DFT results

LAK + defect scattering theory predicts that interstitial H in NiSi (space group Pnma) (remark: not checked against measurements) has an orientationally averaged specific residual resistivity (dilute limit) of 0.780 μΩ cm per at.%.
DD-PBE0 gives interstitial hydrogen in amorphous indium gallium zinc oxide (In:Ga:Zn = 4:2:3) (remark: a learned potential made the glass; leaves out levels buried in the valence band) a standard deviation among sites of the filled Kohn-Sham level of hydrogen, charge state -1 of 0.23 eV.
HSE06 hybrid DFT predicts that Zr on the Ba site (ZrBa) in tetragonal barium metatitanate (remark: the perfect host is probably unstable at 0 K; less sure for a partly filled d or f shell; the host's gap is unsure) has a (2+/+) thermodynamic transition level above the valence band edge of 3.27 eV and a (2+/+) thermodynamic transition level below the conduction band edge of 0.10 eV.
a collision-limit estimate on ωB97M-V//PBE0-D3(BJ) gives the gas-phase reaction WOI4 → WOI3 + I (remark: not checked against measurements; unsure, as CCSD(T) disagrees) a log10 of an upper bound on the high-pressure rate constant in s⁻¹ at 200 °C of 8.3, a log10 of an upper bound on the high-pressure rate constant in s⁻¹ at 300 °C of 9.9 and a log10 of an upper bound on the high-pressure rate constant in s⁻¹ at 400 °C of 11.1.
harmonic transition-state theory on rev-vdW-DF2 gives CH3C(CH)CH* → CH3CCH* + CH* on Mo(321) (remark: this method missed its lab check on barriers) a log10 of the forward rate constant in s⁻¹ at 200 °C of 5.3, a log10 of the forward rate constant in s⁻¹ at 300 °C of 6.7, a log10 of the forward rate constant in s⁻¹ at 400 °C of 7.6 and a log10 kb (s⁻¹ per site, unit coverages) at 300 °C of 1.2.
r²SCAN-D4//ωB97X-D3(BJ) gives the gas-phase oxidative addition of H2 to Co(CO)3 to form CoH2(CO)3 (remark: the same calculation in ωB97M-V missed its lab check on activation energies; a lower saddle may exist) a transition-state enthalpy at 298 K (relative to the separated reactants, doublet path, step 2 of 2) of 14.0 kJ/mol.
r²SCAN-D4//ωB97X-D3(BJ) gives cleavage of the C2H–H bond in gas-phase C2H2 (parent molecule: acetylene) (remark: not checked against measurements) an energy required to break the bond at T = 0 K of 5.55 eV.
ωB97X-D3(BJ) predicts that the saddle point for the gas-phase Co(CH2CHCH2)(CO)3 + CH3OH → Co(CH3O)(CO)3 + CH3CHCH2 protonolysis reaction (triplet path) has a breaking Co–C bond length of 2.46 angstrom, a breaking-bond Co-C MBO of 0.51, a breaking H–O bond length of 1.16 angstrom, a breaking-bond H-O MBO of 0.50, a Co···O separation in the nascent bond of 1.98 angstrom and a Mayer bond order of the forming Co-O bond of 0.40.
rev-vdW-DF2//r²SCAN+rVV10 predicts that the reaction Ru(tmm)(CO)3 → Ru(tmm)(CO)2* + CO* (Ru(tmm)(CO)3 = tricarbonyl(trimethylenemethane)ruthenium) at a full inhibitor layer of butyltrihydroxysilane (bound by Si(nBu)(OH)3 → SiC4H11O3* + ½ H2; 5.6 per nm²) on bare (100) face of TiN (1.78 nm² cell) (remark: not checked against measurements; a surface atom is drawn up, over an unknown barrier; from a constrained structure, not a true saddle) has a transition-state energy referenced to the reactants at infinite separation of 10.00 eV and an increase in TS energy caused by the inhibitor, relative to the uninhibited surface, each at its best site of 10.30 eV.
optB88-vdW//rev-vdW-DF2 predicts that N2(a) → 2 N(a) over Rh(111) predosed with O to 9.9 atoms/nm² (1.01 nm² cell) (remark: the same calculation in rev-vdW-DF2 missed its lab check on clean surfaces' barriers; the barrier may be too high, as the path starts above the reactants' lowest state; the layer rearranges into a higher form than its reference, and a lower one may exist; the search may have missed a lower arrangement of the layer; it binds differently on the clean surface) has a ΔETS relative to the clean surface (gas-phase reference for both) of 2.09 eV.
HSE06 hybrid DFT predicts that Hg on the Si site (HgSi) in 4H-carborundum (on the hexagonal site of Si, net spin 3 μB at charge +1 and 2 μB at charge 0) has a mass-weighted lattice relaxation ΔQ between the +1 and 0 charge states of 1.10 amu^½ Å and a largest atomic displacement between the +1 and 0 charge states of 0.06 angstrom.
r²SCAN-D4//ωB97X-D3(BJ) gives the electron-impact fragmentation of CH3CCl3 gas into a rearranged CCl3CH2⁺ cation and the atomic anion H⁻ (parent molecule: 1,1,1-trichloroethane) (remark: not checked against measurements) an Eth (thermochemical, 0 K) of 11.09 eV.
DD-r²SCAN gives a vacancy of N in β-Si3N4 (space group P63/m) (on the N site with 3 Si neighbours at a mean 1.74 Å, net spin 1 μB at charge 0 and 0 μB at charge -1, in a metastable form at charge 0) (remark: such barriers missed their lab check, and real ones can be far lower) a non-radiative electron-capture barrier by Marcus theory, starting from charge state 0 of 1.12 eV, a ΔEb for hole capture, q = -1 (classical, from potential energy curves along the configuration coordinate) of 2.13 eV and a Marcus barrier for valence-band hole capture by the -1 charge state of 1.55 eV.
r2SCAN meta-GGA gives an atom of arsenic in place of silicon at the coherent boundary between the (001) face of C54 TiSi2 and the O-terminated (0001) face of α-quartz SiO2 (one solute atom per 0.59 nm², matched at 1:1 surface cells, rotated by 0.1°, SiO2 strained by -2.9% and -3.4%, with a the shortest axis and c the longest) (remark: not checked against measurements; an idealized interface, with no sites tried inside the SiO2; the host has moments that may be an artifact; the conductor would break within itself first; the fracture surfaces are metastable; the bare oxygen-rich face may have a lower form) an energy to move a solute from a substitutional site in bulk TiSi2 to the TiSi2 fracture surface (negative if bound) of -1.06 eV.
optB88-vdW//rev-vdW-DF2 gives the reaction cyclo[C(CH3)CH2CH2CHCH]* → MeCpH* + H* on Pt(111) (MeCpH: 1-methylcyclopentadiene) (remark: not checked against measurements) a ΔrE for separately adsorbed species of -0.14 eV.
HISS predicts that the vacancy-La pair (VO–LaHf) in monoclinic hafnium(IV) oxide (on the O site with 3 Hf neighbours at a mean 2.08 Å, net spin 1 μB at charge 0 and 0 μB at charge -1) (remark: such barriers missed their lab check, and real ones can be far lower) has a ΔEb for electron capture, q = 0 (classical, from potential energy curves along the configuration coordinate) of 0.04 eV and a non-radiative electron-capture barrier by Marcus theory, starting from charge state 0 of 0.03 eV.